Simulation summary

pristine Ir(111), ordered monolayer of the thiol C12H26S (R-SH → RS* + ½ H2, R = dodecyl), molecules packed at 4.49 per nm², 2 to a cell by optB88-vdW on rev-vdW-DF2 geometries (remark: not checked against measurements; noisy by about 0.05 eV) → bare-surface work function Φ_0 5.77 eV
heavily doped GaAs (F-43m) with 3.12% substitution of As by Si ([Si] = 6.9×10²⁰ cm⁻³), neutral dopants arranged periodically, fixed undoped r2SCAN cell, without spin-orbit interaction by TASK on r2SCAN geometries (remark: not checked against measurements) → v_doped/v_undoped (band velocity at the Fermi surface, supercell folding corrected) 1.01, spectral weight of the band crossing E_F after unfolding 92 %, proportion of the band's wavefunction weight on Si sites at E = E_F 4.3 %, projected weight of the undoped band on the atom to be replaced, at the Fermi surface 2.3 %
β-Si3N4(0001) with a NH2 coverage of 6.0 nm⁻² and a NH coverage of 6.0 nm⁻², etch step (*N)2(*NH)Si(NH2) + H2O(g) → (*N)2Si(NH2)(OH)···*NH2 (H2O adding across the Si-N back bond (to *NH)), 1.50 nm^2 surface supercell by ωB97M-V//r2SCAN+rVV10 with a CCSD(T) cluster correction (remark: r2SCAN+rVV10 missed its lab check on barriers) → activation energy E_a, referenced to the adsorbed state 2.08 eV, apparent activation barrier relative to the separated reactants 1.69 eV, activation barrier in the reverse direction 0.62 eV
InGaZnO4 [P2/m], Os on Ga's site, Ga and Zn ordered in rows, charge +2, spin 1/2, about Cs symmetry, nucleus: O with 1 Ga at 1.93 Å, 2 Zn at 2.05 Å and 1 Os at 2.06 Å, 2.06 Å from the atom with the most spin by r2SCAN on HSE06 geometries → nuclear quadrupole coupling constant of ¹⁷O -2.07 MHz, Voronoi atomic spin population ρ 0.024 electrons
CdPb3Zr5 [P6_3/mcm], structure optimized with r2SCAN by HSE06 + Boltzmann transport with a constant mean free path (remark: not checked against measurements) → [ρ(B) − ρ(0)]/ρ(0) (orbital, B ⊥ J, mean of three axes, Bλ = 100 T nm) 3.0 %, [ρ(B) − ρ(0)]/ρ(0) (orbital, B ⊥ J, mean of three axes, Bλ = 1000 T nm) 78 %, longitudinal orbital magnetoresistance Δρ/ρ at Bℓ = 100 T nm, averaged over three axes 1.7 %, longitudinal orbital magnetoresistance Δρ/ρ at Bℓ = 1000 T nm, averaged over three axes 27 %
indium on the hafnium site near the interface of a-HfO2 on a-InGaZn4O7, 0.7 Å deep in the a-HfO2 layer measured from interface 1, bonded to 5 O by r²SCAN (remark: one site in one model; a metastable level in HSE06; the same calculation in HSE06 missed its lab check) → ε(+1/0) − E_VBM, a-InGaZn4O7 0.53 eV, ε(0/-1) − E_VBM, a-InGaZn4O7 0.66 eV
hydroxylated monoclinic HfO2(-111) surface bearing 2.3 terminal OH/nm² and 2.3 bridging OH/nm², after 3.1 OH/nm² were substituted by Br, 1.31 nm^2 surface supercell by HSE06//r2SCAN+rVV10 → ΔV_vac relative to the unmodified surface, referenced to the bulk-like potential in the slab interior 0.73 eV
amorphous 1:4:1 indium-gallium-zinc oxide, nearest metal to an H on metal at interstitial H (charge -1) by HSE06 on r2SCAN geometries (remark: such values missed their lab check; a learned potential made the glass; some sites include a lasting rearrangement of the glass; most sites probably have a lower form) → average magnitude of C_Q(⁷¹Ga) over 6 such Ga sites 19.8 MHz, ⁷¹Ga nuclear quadrupole coupling constant C_Q (smallest absolute value, 6 sites with Ga in that position) 10.9 MHz, highest gallium-71 quadrupolar coupling magnitude C_Q across 6 sites where the atom is gallium 24.0 MHz, standard deviation (1σ) of the magnitude of the ⁷¹Ga quadrupolar coupling constant C_Q over 6 sites where that atom is Ga 5.1 MHz